optB86b-vdW gives BiTe (F-43m, #216) (remark: doubtful: it includes the strain energy of another functional's geometry) an energy relative to the rock-salt phase of 350.3 meV/atom.